Computed values

compound & space group & system & method & result & experiment \\
\hline
hexagonal SnMoW2S8 & #187 & - & rev-vdW-DF2 & E_form -0.7 eV per atom & - \\
orthorhombic B3Al2Sb5 & #44 & - & SevenNet-0 (machine-learned potential) & E_form 0.2 eV per atom & - \\
TiO2 & P42/nmc & - & HSE & theoretical bandgap energy 4.0 eV & TiO2 (TiO2(B)): band gap = 3.0 eV (n-type) \\
NiBr2 & - & nanosheet, fixed NiCl2 cell & HSE & conduction band minimum below the vacuum level 3.8 eV & - \\
trigonal MoTaN2 & #164 & - & DFT-LDA & DOS near EF (about ±0.2 eV) 0.385 states/eV per atom & - \\
orthorhombic GeTaCSn & #25 & - & optB88-vdW & theoretical bandgap energy 0.0 eV & - \\
cubic Co4N & #221 & spin polarisation off & GGA-PBEsol & DOS near EF (about ±0.4 eV) 2.224 states/eV per atom; relative energy (reference: run with ferromagnetic initial moments) 195.2 meV per Co atom & - \\
hexagonal Co8SiGe3 & #187 & pressure: 7.5 GPa & r²SCAN & cell length a 3.895 angstrom; cell parameter along the c axis 9.725 angstrom; density 9.325 g cm⁻³; average nearest-neighbour interatomic distance 2.300 angstrom; shortest Ge nearest-neighbour distance 2.249 angstrom; distance from Ge to its farthest first-shell neighbor 2.583 angstrom & - \\